First-principles data

r2SCAN+rVV10 gives C15H12F2O2 (P-1) an electrons per atom (filled shells, C 2p) of 2.7, a band centre from the valence band top (filled shells, C 2p) of -4.76 eV, an electrons per atom (filled shells, H 1s) of 0.7, a band centre from the valence band top (filled shells, H 1s) of -5.33 eV, an electrons per atom (filled shells, O 2p) of 4.4 and a band centre from the valence band top (filled shells, O 2p) of -3.65 eV. hybrid DFT (HSE06) gives Ca$_{2}$LaNSn (P4/mmm) a calculated band gap of 0.00 eV. DFT (r2SCAN) gives Bi$_{2}$C$_{3}$N$_{3}$Zr$_{8}$ (P$\bar{3}$m1) a formation energy of -1.17 eV per atom. DFT (r2SCAN) gives Bi$_{2}$LaO$_{6}$ (P$\bar{3}$1m) a states at the Fermi level per eV per atom of its element (La 5d) of 0.23, a states at the Fermi level per eV per atom of its element (La 4f) of 0.071, a states at the Fermi level per eV per atom of its element (Bi 6s) of 0.52, a states at the Fermi level per eV per atom of its element (Bi 6p) of 0.005 and a states at the Fermi level per eV per atom of its element (O 2p) of 0.35. DFT (r2SCAN) predicts that CaCr2Al10 (P4/nmm) has a nearest neighbours (Cr–Al) of 2.56 Å, a nearest neighbours (Al–Al) of 2.64 Å and a nearest neighbours (Ca–Al) of 3.18 Å. r2SCAN+rVV10 predicts that C21H14ClFO2 (P-1) has a formation energy of -0.12 eV per atom. hybrid DFT (HSE06) predicts that C$_{16}$H$_{14}$BrNO$_{4}$ (P2$_{1}$) has a calculated band gap of 4.80 eV. DFT (r2SCAN) predicts that BaCu$_{2}$Sb$_{2}$ (P4/nmm) has a shear modulus of 27.6 GPa, a Young's modulus of 72.4 GPa, a Poisson ratio of 0.31, a density of 7.14 g/cm³, a hydrostatic bulk modulus of 63.3 GPa and a universal anisotropy index of 0.16. DFT (r2SCAN) predicts that AuHfZn$_{2}$ (Cmcm) has a colour CIELAB (L*) of 77, a colour CIELAB (a*) of 1, a colour CIELAB (b*) of 3 and a colour CIELAB (C*) of 3. DFT (r2SCAN) gives V2RhPt (P4/mmm) a sizes of spin moments (with spin-orbit coupling, V) of 0.78 μB. DFT (r2SCAN) predicts that Mo$_{4}$V$_{3}$W$_{4}$ (C2/m) has a volume of 15.1 Å³ per atom. DFT (r2SCAN) gives Ta5W3 (Cmmm) a nearest neighbours (Ta–W) of 2.80 Å and a nearest neighbours (Ta–Ta) of 2.81 Å.